Calculated properties

When CaCu2Se2 (P-3m1, trigonal) is calculated with derived from r2SCAN and from AFQMC on cohesion (with the RPA's size correction), the cohesive energy density (CED) by auxiliary-field QMC is 0.1937 eV/Å³.
When MnNi6Zn (P4/mmm, tetragonal) is calculated with r²SCAN, the net magnetization is 0.83 μB/atom.
When the (010) surface of Fe13Ge2 (P-1) is calculated with GGA-PBEsol, the vacuum work function is 4.47 eV.
We ran r²SCAN on Y12Co6Cu (Im-3, cubic) and found that its mean atomic volume is 23.7 A^3/atom.
When CoCu8 (P-3m1, trigonal) is calculated with r²SCAN (remark: the magnetic order is undecided), the maximum on-site magnetic moment is 1.96 μ_B, the magnetisation μ0M is 0.21 T, the unsigned degree of spin polarisation at EF is 21 % and the energetic preference for ferromagnetism over the lowest-lying alternative ordering is 1 meV per magnetic atom.
When the (331) half-Heusler LiMgSb surface is calculated with r2SCAN+rVV10, the surface formation energy is 0.65 J m-2.
When antiperovskite La3InN (Pm-3m) is calculated with r²SCAN, the shear modulus μ is 45 GPa and the elastic modulus is 112 GPa.
We ran r²SCAN on MnCu8 (I4/mmm) and found that its theoretical density is 8.78 g/cm³, its energy relative to competing phases is 20 meV per atom, its cohesive energy Ec is 3.82 eV/atom and its density of states at the Fermi energy is 0.36 per eV per atom.
When Mg8Mn3O11 (R-3m, rhombohedral) is calculated with r2SCAN+U, the mean atomic volume is 9.8 A^3/atom.
When delafossite CuAlO2 (R-3m) is calculated with HSE, the calculated smallest direct band-gap energy Eg,dir is 3.98 eV.
When Ti4As3 (I-43d, cubic) is calculated with r²SCAN, the mean atomic volume is 16.1 A^3/atom.
We ran r2SCAN+U on GeV2O6 (P-1) and found that its theoretical density is 4.83 g/cm³ and its energy relative to competing phases is 61 meV per atom.
When PtBe4Al (F-43m, cubic) is calculated with r²SCAN, the calculated band gap is 0.00 eV.
We ran HSE on Cd3Te2Se (Cc, monoclinic) and found that its mean atomic volume is 33.1 A^3/atom.
We ran r²SCAN on alpha-GdB3O6 and found that its bulk modulus K is 133 GPa.
When CaMgTe2 (R-3m, rhombohedral) is calculated with diffusion Monte Carlo on cohesion (with LDA's fixed nodes, against r2SCAN), the diffusion Monte Carlo correction to the cohesive energy is 0.02 eV/atom.